DFT results

We ran r2SCAN on NiCo3Mn2Ge2 (space group P-4m2) and found that its computed band gap is 0.00 eV.

We ran r²SCAN+rVV10 on TiZrN2Cl2 (space group Pmm2) and found that its computed band gap is 1.32 eV.

When ZnCo4Mn2Mg (space group P4/mmm) is calculated with r2SCAN, the computed band gap is 0.00 eV.

We ran HSE06 on MoTl2KF6 (space group Fm-3m) and found that its computed band gap is 2.25 eV.

We ran HSE06 on HgTl2Br4 (space group Pbam) and found that its computed band gap is 2.65 eV.

We ran HSE06 on OsTeSe (space group Pmn21) and found that its computed band gap is 1.26 eV.

When HfMgCu2Te4 (space group Cmm2) is calculated with HSEsol, the computed band gap is 0.28 eV.

When NbLi2Se2Br (space group P6_3/mmc) is calculated with HSE06+D3, the computed band gap is 1.69 eV.